Computed values

AlB2-type ScB2 (P6/mmm); PBE; enthalpy of formation: -0.8 eV/atom; vs experiment: formation enthalpy = -307 kJ/mol (AlB2 type, solution calorimetry)
Hf3N4 (Cmc21); PBE; enthalpy of formation: -1.4 eV/atom
FeOs2O6 (#136); r²SCAN+U; enthalpy of formation: -1.3 eV/atom
CoMnO3(OH) (#7); r²SCAN+U; enthalpy of formation: -1.4 eV/atom
Ta3Co2SiC (#227); r²SCAN; enthalpy of formation: -0.6 eV/atom
Sc2B3C9 (#6); PBE; enthalpy of formation: -0.2 eV/atom
post-perovskite NaOsO3; r²SCAN; enthalpy of formation: -1.4 eV/atom
LiTiVO4 (#31); r²SCAN+U; enthalpy of formation: -2.8 eV/atom